{"compound": "hexagonal diamond Si", "space_group": "P63/mmc", "system": "V substituting for Si, 1 in 36", "method": "PBEsol", "substitution energy [eV]": 2.99}
{"compound": "Nb2IrCo3", "space_group": "P63/mmc", "system": "neutral Nb vacancy, relative to the pure elements, supercell of 36 atoms", "method": "OFR2", "remark": "doubtful: it includes the strain energy of another functional's geometry", "energy of formation [eV]": 3.02}